Calculated properties

Q: What does Boltzmann equation in PET-MAD, on a structure that the potential relaxed and DFT didn't give for indium aluminum antimonide (InAlSb2) (R3m) (temperature: 300, grain: 20)?
A: The Tr(κL)/3 at room temperature (BTE, ML interatomic potential) is 14.23 W m-1 K-1, the lattice thermal conductivity along the most conductive direction at room temperature from the Boltzmann transport equation with a machine-learned potential is 15.25 W m-1 K-1, the lowest principal lattice thermal conductivity (LTC) at room temperature from a phonon BTE calculation with a machine learning potential (MLP) is 12.19 W m-1 K-1, the κL,max/κL,min at room temperature (MLIP, BTE) is 1.25, the mean lattice contribution to the thermal conductivity at room temperature with all elements monoisotopic (Boltzmann equation, machine-learnt potential) is 14.35 W m-1 K-1 and the mean relative phonon linewidth at room temperature (BTE, machine-learning potential) is 0.60 %.

Measurements on B4C (trigonal, R-3m) find a thermal conductivity of 29 W/(m K).
Q: What does Boltzmann equation in PET-OMAD, on a structure that the potential relaxed and DFT didn't give for B4C (Cm) (temperature: 300)?
A: The Tr(κL)/3 at room temperature (BTE, ML interatomic potential) is 103.46 W m-1 K-1, the lattice thermal conductivity along the most conductive direction at room temperature from the Boltzmann transport equation with a machine-learned potential is 109.10 W m-1 K-1, the lowest principal lattice thermal conductivity (LTC) at room temperature from a phonon BTE calculation with a machine learning potential (MLP) is 98.71 W m-1 K-1, the κL,max/κL,min at room temperature (MLIP, BTE) is 1.11, the mean lattice contribution to the thermal conductivity at room temperature with all elements monoisotopic (Boltzmann equation, machine-learnt potential) is 116.98 W m-1 K-1 and the mean relative phonon linewidth at room temperature (BTE, machine-learning potential) is 0.23 %.

Task: estimate the Boltzmann equation in PET-MAD, on a structure that the potential relaxed and DFT didn't result for zirconium palladium carbide (Zr3PdC) (Cmcm) (temperature: 300) (remark: without scattering by electrons; metallic, and in good metals electrons carry most of the heat; the lattice part leaves out scattering by electrons, so may be too high).
Answer: Tr(κL)/3 at room temperature (BTE, ML interatomic potential) 5.92 W m-1 K-1, lattice thermal conductivity along the most conductive direction at room temperature from the Boltzmann transport equation with a machine-learned potential 7.86 W m-1 K-1, lowest principal lattice thermal conductivity (LTC) at room temperature from a phonon BTE calculation with a machine learning potential (MLP) 3.16 W m-1 K-1, κL,max/κL,min at room temperature (MLIP, BTE) 2.49, mean lattice contribution to the thermal conductivity at room temperature with all elements monoisotopic (Boltzmann equation, machine-learnt potential) 6.42 W m-1 K-1 and lattice thermal conductivity along the a axis at room temperature from the Boltzmann transport equation with a machine learning interatomic potential 7.86 W m-1 K-1

Task: estimate the Boltzmann equation in PET-MAD, on a structure that the potential relaxed and DFT didn't result for Al2SbAs (I-42d) (temperature: 300).
Answer: Tr(κL)/3 at room temperature (BTE, ML interatomic potential) 32.16 W m-1 K-1, lattice thermal conductivity along the most conductive direction at room temperature from the Boltzmann transport equation with a machine-learned potential 32.87 W m-1 K-1, lowest principal lattice thermal conductivity (LTC) at room temperature from a phonon BTE calculation with a machine learning potential (MLP) 30.73 W m-1 K-1, κL,max/κL,min at room temperature (MLIP, BTE) 1.07, mean lattice contribution to the thermal conductivity at room temperature with all elements monoisotopic (Boltzmann equation, machine-learnt potential) 32.67 W m-1 K-1 and mean relative phonon linewidth at room temperature (BTE, machine-learning potential) 0.29 %

Task: estimate the Boltzmann equation in PET-MAD, on a structure that the potential relaxed and DFT didn't result for Li3Mg2SbO6 (C2/m) (temperature: 300).
Answer: Tr(κL)/3 at room temperature (BTE, ML interatomic potential) 5.01 W m-1 K-1, lattice thermal conductivity along the most conductive direction at room temperature from the Boltzmann transport equation with a machine-learned potential 5.65 W m-1 K-1, lowest principal lattice thermal conductivity (LTC) at room temperature from a phonon BTE calculation with a machine learning potential (MLP) 3.77 W m-1 K-1, κL,max/κL,min at room temperature (MLIP, BTE) 1.50, mean lattice contribution to the thermal conductivity at room temperature with all elements monoisotopic (Boltzmann equation, machine-learnt potential) 5.04 W m-1 K-1 and mean relative phonon linewidth at room temperature (BTE, machine-learning potential) 4.39 %

Task: estimate the Boltzmann equation in PET-OMat, on a structure that the potential relaxed and DFT didn't result for calcite-type VBO3 (temperature: 300) (remark: without scattering by spins).
Answer: Tr(κL)/3 at room temperature (BTE, ML interatomic potential) 30.88 W m-1 K-1, lattice thermal conductivity along the most conductive direction at room temperature from the Boltzmann transport equation with a machine-learned potential 31.70 W m-1 K-1, lowest principal lattice thermal conductivity (LTC) at room temperature from a phonon BTE calculation with a machine learning potential (MLP) 29.24 W m-1 K-1, κL,max/κL,min at room temperature (MLIP, BTE) 1.08, mean lattice contribution to the thermal conductivity at room temperature with all elements monoisotopic (Boltzmann equation, machine-learnt potential) 31.15 W m-1 K-1 and lattice thermal conductivity along the a axis at room temperature from the Boltzmann transport equation with a machine learning interatomic potential 31.70 W m-1 K-1

Task: estimate the Boltzmann equation in PET-MAD, on a structure that the potential relaxed and DFT didn't result for magnesium cadmium oxide (MgCd7O8) (P3m1) (temperature: 300).
Answer: Tr(κL)/3 at room temperature (BTE, ML interatomic potential) 5.52 W m-1 K-1, lattice thermal conductivity along the most conductive direction at room temperature from the Boltzmann transport equation with a machine-learned potential 7.62 W m-1 K-1, lowest principal lattice thermal conductivity (LTC) at room temperature from a phonon BTE calculation with a machine learning potential (MLP) 4.47 W m-1 K-1, κL,max/κL,min at room temperature (MLIP, BTE) 1.70, mean lattice contribution to the thermal conductivity at room temperature with all elements monoisotopic (Boltzmann equation, machine-learnt potential) 5.69 W m-1 K-1 and mean relative phonon linewidth at room temperature (BTE, machine-learning potential) 1.80 %

Task: estimate the Boltzmann equation in PET-OMat, on a structure that the potential relaxed and DFT didn't result for Mo3Se3Br (R-3) (temperature: 300) (remark: without scattering by electrons or spins; metallic, and in good metals electrons carry most of the heat; the lattice part leaves out scattering by electrons, so may be too high).
Answer: Tr(κL)/3 at room temperature (BTE, ML interatomic potential) 3.73 W m-1 K-1, lattice thermal conductivity along the most conductive direction at room temperature from the Boltzmann transport equation with a machine-learned potential 4.00 W m-1 K-1, lowest principal lattice thermal conductivity (LTC) at room temperature from a phonon BTE calculation with a machine learning potential (MLP) 3.60 W m-1 K-1, κL,max/κL,min at room temperature (MLIP, BTE) 1.11, mean lattice contribution to the thermal conductivity at room temperature with all elements monoisotopic (Boltzmann equation, machine-learnt potential) 3.77 W m-1 K-1 and lattice thermal conductivity along the a axis at room temperature from the Boltzmann transport equation with a machine learning interatomic potential 3.60 W m-1 K-1

Q: What does Boltzmann equation in PET-MAD, on a structure that the potential relaxed and DFT didn't give for scandium copper selenide (Sc2CuSe) (Cmcm) (temperature: 300) (remark: without scattering by electrons; metallic, and in good metals electrons carry most of the heat; the lattice part leaves out scattering by electrons, so may be too high)?
A: The Tr(κL)/3 at room temperature (BTE, ML interatomic potential) is 7.15 W m-1 K-1, the lattice thermal conductivity along the most conductive direction at room temperature from the Boltzmann transport equation with a machine-learned potential is 9.37 W m-1 K-1, the lowest principal lattice thermal conductivity (LTC) at room temperature from a phonon BTE calculation with a machine learning potential (MLP) is 4.06 W m-1 K-1, the κL,max/κL,min at room temperature (MLIP, BTE) is 2.31, the mean lattice contribution to the thermal conductivity at room temperature with all elements monoisotopic (Boltzmann equation, machine-learnt potential) is 7.33 W m-1 K-1 and the lattice thermal conductivity along the a axis at room temperature from the Boltzmann transport equation with a machine learning interatomic potential is 8.02 W m-1 K-1.

As measured, FeSi (P213) has a thermal conductivity of 10.1 W/(m K) (293 K).
Task: estimate the Boltzmann equation in PET-OMat, on a structure that the potential relaxed and DFT didn't result for iron silicide (FeSi) (P2_13) (temperature: 300).
Answer: Tr(κL)/3 at room temperature (BTE, ML interatomic potential) 17.36 W m-1 K-1, lattice thermal conductivity along the most conductive direction at room temperature from the Boltzmann transport equation with a machine-learned potential 17.36 W m-1 K-1, lowest principal lattice thermal conductivity (LTC) at room temperature from a phonon BTE calculation with a machine learning potential (MLP) 17.36 W m-1 K-1, κL,max/κL,min at room temperature (MLIP, BTE) 1.00, mean lattice contribution to the thermal conductivity at room temperature with all elements monoisotopic (Boltzmann equation, machine-learnt potential) 17.64 W m-1 K-1 and mean relative phonon linewidth at room temperature (BTE, machine-learning potential) 0.61 %

Task: estimate the Boltzmann equation in PET-MAD, on a structure that the potential relaxed and DFT didn't result for stannite-type Cu2ZnSiTe4 (temperature: 300).
Answer: Tr(κL)/3 at room temperature (BTE, ML interatomic potential) 10.20 W m-1 K-1, lattice thermal conductivity along the most conductive direction at room temperature from the Boltzmann transport equation with a machine-learned potential 10.34 W m-1 K-1, lowest principal lattice thermal conductivity (LTC) at room temperature from a phonon BTE calculation with a machine learning potential (MLP) 9.91 W m-1 K-1, κL,max/κL,min at room temperature (MLIP, BTE) 1.04, mean lattice contribution to the thermal conductivity at room temperature with all elements monoisotopic (Boltzmann equation, machine-learnt potential) 10.48 W m-1 K-1 and mean relative phonon linewidth at room temperature (BTE, machine-learning potential) 0.99 %

Q: What does Boltzmann equation in PET-MAD, on a structure that the potential relaxed and DFT didn't give for MgTe (F-43m) (temperature: 300)?
A: The Tr(κL)/3 at room temperature (BTE, ML interatomic potential) is 17.26 W m-1 K-1, the lattice thermal conductivity along the most conductive direction at room temperature from the Boltzmann transport equation with a machine-learned potential is 17.26 W m-1 K-1, the lowest principal lattice thermal conductivity (LTC) at room temperature from a phonon BTE calculation with a machine learning potential (MLP) is 17.26 W m-1 K-1, the κL,max/κL,min at room temperature (MLIP, BTE) is 1.00, the mean lattice contribution to the thermal conductivity at room temperature with all elements monoisotopic (Boltzmann equation, machine-learnt potential) is 18.10 W m-1 K-1 and the mean relative phonon linewidth at room temperature (BTE, machine-learning potential) is 0.88 %.

Q: What does Boltzmann equation in PET-MAD, on a structure that the potential relaxed and DFT didn't give for scandium indium sulfide (ScInS3) (I4_1/amd) (temperature: 300)?
A: The Tr(κL)/3 at room temperature (BTE, ML interatomic potential) is 3.71 W m-1 K-1, the lattice thermal conductivity along the most conductive direction at room temperature from the Boltzmann transport equation with a machine-learned potential is 3.82 W m-1 K-1, the lowest principal lattice thermal conductivity (LTC) at room temperature from a phonon BTE calculation with a machine learning potential (MLP) is 3.50 W m-1 K-1, the κL,max/κL,min at room temperature (MLIP, BTE) is 1.09, the mean lattice contribution to the thermal conductivity at room temperature with all elements monoisotopic (Boltzmann equation, machine-learnt potential) is 3.72 W m-1 K-1 and the mean relative phonon linewidth at room temperature (BTE, machine-learning potential) is 1.87 %.

Experimentally, MgO (Fm-3m) has a thermal conductivity of 34.3 W/(m K) (298 K).
Task: estimate the Boltzmann equation in PET-OMat, on a structure that the potential relaxed and DFT didn't result for MgO (Fm-3m) (temperature: 300).
Answer: Tr(κL)/3 at room temperature (BTE, ML interatomic potential) 44.57 W m-1 K-1, lattice thermal conductivity along the most conductive direction at room temperature from the Boltzmann transport equation with a machine-learned potential 44.57 W m-1 K-1, lowest principal lattice thermal conductivity (LTC) at room temperature from a phonon BTE calculation with a machine learning potential (MLP) 44.57 W m-1 K-1, κL,max/κL,min at room temperature (MLIP, BTE) 1.00, mean lattice contribution to the thermal conductivity at room temperature with all elements monoisotopic (Boltzmann equation, machine-learnt potential) 49.23 W m-1 K-1 and mean relative phonon linewidth at room temperature (BTE, machine-learning potential) 0.94 %

Task: estimate the Boltzmann equation in PET-MAD, on a structure that the potential relaxed and DFT didn't result for SrAl(BO3)F2 (P-62c) (temperature: 300).
Answer: Tr(κL)/3 at room temperature (BTE, ML interatomic potential) 2.32 W m-1 K-1, lattice thermal conductivity along the most conductive direction at room temperature from the Boltzmann transport equation with a machine-learned potential 2.38 W m-1 K-1, lowest principal lattice thermal conductivity (LTC) at room temperature from a phonon BTE calculation with a machine learning potential (MLP) 2.20 W m-1 K-1, κL,max/κL,min at room temperature (MLIP, BTE) 1.08, mean lattice contribution to the thermal conductivity at room temperature with all elements monoisotopic (Boltzmann equation, machine-learnt potential) 2.40 W m-1 K-1 and mean relative phonon linewidth at room temperature (BTE, machine-learning potential) 3.49 %

As measured, MgAl2O4 (spinel, Fd-3m) has a thermal conductivity of 15.1 W/(m K) (ceramic).
Q: What does Boltzmann equation in PET-MAD, on a structure that the potential relaxed and DFT didn't give for magnesium aluminum oxide (MgAl2O4) (R3m) (temperature: 300)?
A: The Tr(κL)/3 at room temperature (BTE, ML interatomic potential) is 24.54 W m-1 K-1, the lattice thermal conductivity along the most conductive direction at room temperature from the Boltzmann transport equation with a machine-learned potential is 28.40 W m-1 K-1, the lowest principal lattice thermal conductivity (LTC) at room temperature from a phonon BTE calculation with a machine learning potential (MLP) is 22.61 W m-1 K-1, the κL,max/κL,min at room temperature (MLIP, BTE) is 1.26, the mean lattice contribution to the thermal conductivity at room temperature with all elements monoisotopic (Boltzmann equation, machine-learnt potential) is 24.77 W m-1 K-1 and the mean relative phonon linewidth at room temperature (BTE, machine-learning potential) is 0.84 %.

Q: What does Boltzmann equation in PET-MAD, on a structure that the potential relaxed and DFT didn't give for Cd4Se3S (Pmn21) (temperature: 300)?
A: The Tr(κL)/3 at room temperature (BTE, ML interatomic potential) is 6.45 W m-1 K-1, the lattice thermal conductivity along the most conductive direction at room temperature from the Boltzmann transport equation with a machine-learned potential is 7.06 W m-1 K-1, the lowest principal lattice thermal conductivity (LTC) at room temperature from a phonon BTE calculation with a machine learning potential (MLP) is 5.48 W m-1 K-1, the κL,max/κL,min at room temperature (MLIP, BTE) is 1.29, the mean lattice contribution to the thermal conductivity at room temperature with all elements monoisotopic (Boltzmann equation, machine-learnt potential) is 6.64 W m-1 K-1 and the mean relative phonon linewidth at room temperature (BTE, machine-learning potential) is 3.10 %.

Q: What does Boltzmann equation in PET-MAD, on a structure that the potential relaxed and DFT didn't give for calcium yttrium telluride (CaY2Te4) (P2/m) (temperature: 300)?
A: The Tr(κL)/3 at room temperature (BTE, ML interatomic potential) is 2.70 W m-1 K-1, the lattice thermal conductivity along the most conductive direction at room temperature from the Boltzmann transport equation with a machine-learned potential is 3.51 W m-1 K-1, the lowest principal lattice thermal conductivity (LTC) at room temperature from a phonon BTE calculation with a machine learning potential (MLP) is 1.67 W m-1 K-1, the κL,max/κL,min at room temperature (MLIP, BTE) is 2.10, the mean lattice contribution to the thermal conductivity at room temperature with all elements monoisotopic (Boltzmann equation, machine-learnt potential) is 2.74 W m-1 K-1 and the mean relative phonon linewidth at room temperature (BTE, machine-learning potential) is 1.53 %.

Task: estimate the Boltzmann equation in PET-OMAD, on a structure that the potential relaxed and DFT didn't result for AlSiTe3 (P-31m) (temperature: 300).
Answer: Tr(κL)/3 at room temperature (BTE, ML interatomic potential) 3.74 W m-1 K-1, lattice thermal conductivity along the most conductive direction at room temperature from the Boltzmann transport equation with a machine-learned potential 5.30 W m-1 K-1, lowest principal lattice thermal conductivity (LTC) at room temperature from a phonon BTE calculation with a machine learning potential (MLP) 0.618 W m-1 K-1, κL,max/κL,min at room temperature (MLIP, BTE) 8.59, mean lattice contribution to the thermal conductivity at room temperature with all elements monoisotopic (Boltzmann equation, machine-learnt potential) 3.84 W m-1 K-1 and mean relative phonon linewidth at room temperature (BTE, machine-learning potential) 1.99 %

Q: What does Boltzmann equation in PET-MAD, on a structure that the potential relaxed and DFT didn't give for calcium scandium telluride (CaSc2Te4) (C2/m) (temperature: 300)?
A: The Tr(κL)/3 at room temperature (BTE, ML interatomic potential) is 2.99 W m-1 K-1, the lattice thermal conductivity along the most conductive direction at room temperature from the Boltzmann transport equation with a machine-learned potential is 4.18 W m-1 K-1, the lowest principal lattice thermal conductivity (LTC) at room temperature from a phonon BTE calculation with a machine learning potential (MLP) is 1.75 W m-1 K-1, the κL,max/κL,min at room temperature (MLIP, BTE) is 2.39, the mean lattice contribution to the thermal conductivity at room temperature with all elements monoisotopic (Boltzmann equation, machine-learnt potential) is 3.03 W m-1 K-1 and the mean relative phonon linewidth at room temperature (BTE, machine-learning potential) is 1.94 %.

Q: What does Boltzmann equation in PET-OMat, on a structure that the potential relaxed and DFT didn't give for gadolinium indium oxide (Gd3InO6) (Ia-3) (temperature: 300) (remark: without scattering by spins)?
A: The Tr(κL)/3 at room temperature (BTE, ML interatomic potential) is 6.02 W m-1 K-1, the lattice thermal conductivity along the most conductive direction at room temperature from the Boltzmann transport equation with a machine-learned potential is 6.02 W m-1 K-1, the lowest principal lattice thermal conductivity (LTC) at room temperature from a phonon BTE calculation with a machine learning potential (MLP) is 6.02 W m-1 K-1, the κL,max/κL,min at room temperature (MLIP, BTE) is 1.00, the mean lattice contribution to the thermal conductivity at room temperature with all elements monoisotopic (Boltzmann equation, machine-learnt potential) is 6.04 W m-1 K-1 and the lattice thermal conductivity along the a axis at room temperature from the Boltzmann transport equation with a machine learning interatomic potential is 6.02 W m-1 K-1.

Q: What does Boltzmann equation in PET-OMat, on a structure that the potential relaxed and DFT didn't give for beryllium iron oxide (BeFe2O4) (Pnma) (temperature: 300) (remark: without scattering by spins)?
A: The Tr(κL)/3 at room temperature (BTE, ML interatomic potential) is 11.00 W m-1 K-1, the lattice thermal conductivity along the most conductive direction at room temperature from the Boltzmann transport equation with a machine-learned potential is 12.87 W m-1 K-1, the lowest principal lattice thermal conductivity (LTC) at room temperature from a phonon BTE calculation with a machine learning potential (MLP) is 9.28 W m-1 K-1, the κL,max/κL,min at room temperature (MLIP, BTE) is 1.39, the mean lattice contribution to the thermal conductivity at room temperature with all elements monoisotopic (Boltzmann equation, machine-learnt potential) is 11.03 W m-1 K-1 and the lattice thermal conductivity along the a axis at room temperature from the Boltzmann transport equation with a machine learning interatomic potential is 9.28 W m-1 K-1.

Task: estimate the Boltzmann equation in PET-MAD, on a structure that the potential relaxed and DFT didn't result for Ba2ZnGe2O7 (P-42_1m) (temperature: 300).
Answer: Tr(κL)/3 at room temperature (BTE, ML interatomic potential) 2.23 W m-1 K-1, lattice thermal conductivity along the most conductive direction at room temperature from the Boltzmann transport equation with a machine-learned potential 2.33 W m-1 K-1, lowest principal lattice thermal conductivity (LTC) at room temperature from a phonon BTE calculation with a machine learning potential (MLP) 2.04 W m-1 K-1, κL,max/κL,min at room temperature (MLIP, BTE) 1.14, mean lattice contribution to the thermal conductivity at room temperature with all elements monoisotopic (Boltzmann equation, machine-learnt potential) 2.24 W m-1 K-1 and mean relative phonon linewidth at room temperature (BTE, machine-learning potential) 3.02 %

Task: estimate the Boltzmann equation in PET-MAD, on a structure that the potential relaxed and DFT didn't result for β′-MoO3 (temperature: 300).
Answer: Tr(κL)/3 at room temperature (BTE, ML interatomic potential) 4.86 W m-1 K-1, lattice thermal conductivity along the most conductive direction at room temperature from the Boltzmann transport equation with a machine-learned potential 5.42 W m-1 K-1, lowest principal lattice thermal conductivity (LTC) at room temperature from a phonon BTE calculation with a machine learning potential (MLP) 4.33 W m-1 K-1, κL,max/κL,min at room temperature (MLIP, BTE) 1.25, mean lattice contribution to the thermal conductivity at room temperature with all elements monoisotopic (Boltzmann equation, machine-learnt potential) 4.89 W m-1 K-1 and mean relative phonon linewidth at room temperature (BTE, machine-learning potential) 1.84 %

Task: estimate the Boltzmann equation in PET-MAD, on a structure that the potential relaxed and DFT didn't result for Ba5B3O9Cl (C222_1) (temperature: 300).
Answer: Tr(κL)/3 at room temperature (BTE, ML interatomic potential) 1.04 W m-1 K-1, lattice thermal conductivity along the most conductive direction at room temperature from the Boltzmann transport equation with a machine-learned potential 1.13 W m-1 K-1, lowest principal lattice thermal conductivity (LTC) at room temperature from a phonon BTE calculation with a machine learning potential (MLP) 0.97 W m-1 K-1, κL,max/κL,min at room temperature (MLIP, BTE) 1.17, mean lattice contribution to the thermal conductivity at room temperature with all elements monoisotopic (Boltzmann equation, machine-learnt potential) 1.04 W m-1 K-1 and mean relative phonon linewidth at room temperature (BTE, machine-learning potential) 3.95 %

Task: estimate the Boltzmann equation in PET-OMat, on a structure that the potential relaxed and DFT didn't result for α-MnMoO4 (C2/m) (temperature: 300) (remark: without scattering by spins).
Answer: Tr(κL)/3 at room temperature (BTE, ML interatomic potential) 1.31 W m-1 K-1, lattice thermal conductivity along the most conductive direction at room temperature from the Boltzmann transport equation with a machine-learned potential 1.40 W m-1 K-1, lowest principal lattice thermal conductivity (LTC) at room temperature from a phonon BTE calculation with a machine learning potential (MLP) 1.21 W m-1 K-1, κL,max/κL,min at room temperature (MLIP, BTE) 1.16, mean lattice contribution to the thermal conductivity at room temperature with all elements monoisotopic (Boltzmann equation, machine-learnt potential) 1.32 W m-1 K-1 and lattice thermal conductivity along the a axis at room temperature from the Boltzmann transport equation with a machine learning interatomic potential 1.34 W m-1 K-1

Q: What does Boltzmann equation in PET-MAD, on a structure that the potential relaxed and DFT didn't give for Föppl-structure Li2O2 (temperature: 300)?
A: The Tr(κL)/3 at room temperature (BTE, ML interatomic potential) is 7.54 W m-1 K-1, the lattice thermal conductivity along the most conductive direction at room temperature from the Boltzmann transport equation with a machine-learned potential is 8.12 W m-1 K-1, the lowest principal lattice thermal conductivity (LTC) at room temperature from a phonon BTE calculation with a machine learning potential (MLP) is 6.38 W m-1 K-1, the κL,max/κL,min at room temperature (MLIP, BTE) is 1.27, the mean lattice contribution to the thermal conductivity at room temperature with all elements monoisotopic (Boltzmann equation, machine-learnt potential) is 7.64 W m-1 K-1 and the mean relative phonon linewidth at room temperature (BTE, machine-learning potential) is 3.78 %.

Task: estimate the Boltzmann equation in PET-MAD, on a structure that the potential relaxed and DFT didn't result for Ag2InAlSe4 (I-4) (temperature: 300).
Answer: Tr(κL)/3 at room temperature (BTE, ML interatomic potential) 0.92 W m-1 K-1, lattice thermal conductivity along the most conductive direction at room temperature from the Boltzmann transport equation with a machine-learned potential 0.96 W m-1 K-1, lowest principal lattice thermal conductivity (LTC) at room temperature from a phonon BTE calculation with a machine learning potential (MLP) 0.84 W m-1 K-1, κL,max/κL,min at room temperature (MLIP, BTE) 1.15, mean lattice contribution to the thermal conductivity at room temperature with all elements monoisotopic (Boltzmann equation, machine-learnt potential) 0.93 W m-1 K-1 and mean relative phonon linewidth at room temperature (BTE, machine-learning potential) 4.26 %

Q: What does Boltzmann equation in PET-MAD, on a structure that the potential relaxed and DFT didn't give for scandium gallium oxide (ScGaO3) (C2/m) (temperature: 300)?
A: The Tr(κL)/3 at room temperature (BTE, ML interatomic potential) is 19.49 W m-1 K-1, the lattice thermal conductivity along the most conductive direction at room temperature from the Boltzmann transport equation with a machine-learned potential is 28.71 W m-1 K-1, the lowest principal lattice thermal conductivity (LTC) at room temperature from a phonon BTE calculation with a machine learning potential (MLP) is 13.33 W m-1 K-1, the κL,max/κL,min at room temperature (MLIP, BTE) is 2.15, the mean lattice contribution to the thermal conductivity at room temperature with all elements monoisotopic (Boltzmann equation, machine-learnt potential) is 19.66 W m-1 K-1 and the mean relative phonon linewidth at room temperature (BTE, machine-learning potential) is 1.08 %.

Q: What does Boltzmann equation in PET-MAD, on a structure that the potential relaxed and DFT didn't give for K2TiGeO5 (P4/nmm) (temperature: 300)?
A: The Tr(κL)/3 at room temperature (BTE, ML interatomic potential) is 2.79 W m-1 K-1, the lattice thermal conductivity along the most conductive direction at room temperature from the Boltzmann transport equation with a machine-learned potential is 3.11 W m-1 K-1, the lowest principal lattice thermal conductivity (LTC) at room temperature from a phonon BTE calculation with a machine learning potential (MLP) is 2.15 W m-1 K-1, the κL,max/κL,min at room temperature (MLIP, BTE) is 1.45, the mean lattice contribution to the thermal conductivity at room temperature with all elements monoisotopic (Boltzmann equation, machine-learnt potential) is 2.81 W m-1 K-1 and the mean relative phonon linewidth at room temperature (BTE, machine-learning potential) is 3.58 %.

Q: What does Boltzmann equation in PET-MAD, on a structure that the potential relaxed and DFT didn't give for calcium hafnium oxide (Ca2Hf7O16) (R-3) (temperature: 300)?
A: The Tr(κL)/3 at room temperature (BTE, ML interatomic potential) is 5.52 W m-1 K-1, the lattice thermal conductivity along the most conductive direction at room temperature from the Boltzmann transport equation with a machine-learned potential is 5.70 W m-1 K-1, the lowest principal lattice thermal conductivity (LTC) at room temperature from a phonon BTE calculation with a machine learning potential (MLP) is 5.18 W m-1 K-1, the κL,max/κL,min at room temperature (MLIP, BTE) is 1.10, the mean lattice contribution to the thermal conductivity at room temperature with all elements monoisotopic (Boltzmann equation, machine-learnt potential) is 5.53 W m-1 K-1 and the mean relative phonon linewidth at room temperature (BTE, machine-learning potential) is 2.34 %.

Task: estimate the Boltzmann equation in PET-OMat, on a structure that the potential relaxed and DFT didn't result for Mg3TeO6 (R-3) (temperature: 300, grain: 20).
Answer: Tr(κL)/3 at room temperature (BTE, ML interatomic potential) 6.23 W m-1 K-1, lattice thermal conductivity along the most conductive direction at room temperature from the Boltzmann transport equation with a machine-learned potential 6.23 W m-1 K-1, lowest principal lattice thermal conductivity (LTC) at room temperature from a phonon BTE calculation with a machine learning potential (MLP) 6.22 W m-1 K-1, κL,max/κL,min at room temperature (MLIP, BTE) 1.00, mean lattice contribution to the thermal conductivity at room temperature with all elements monoisotopic (Boltzmann equation, machine-learnt potential) 6.29 W m-1 K-1 and mean relative phonon linewidth at room temperature (BTE, machine-learning potential) 2.03 %